formula  case  theory  remark  Bader charge of Ru (ground state) [e]  Bader charge of Ru (with the core hole, counting its charge) [e]  adsorbate's gain of Bader electrons with the core hole (which overstates the charge transfer)
hydroxyl-covered monoclinic HfO2(-111) with OH densities of 2.3 nm⁻² (terminal) and 2.3 nm⁻² (bridging)  Ru atom (in C8H10O2Ru; bonded to 6 C, and to O of the surface) of the adsorbed product of the step Ru(dmbd)(CO)3 → Ru(dmbd)(CO)2* + CO (dmbd = 2,3-dimethylbutadiene), coverage 0.76 × 10¹⁴ cm⁻²  r2SCAN on r2SCAN+rVV10 geometries  the product may have lower forms  0.83  0.47  0.17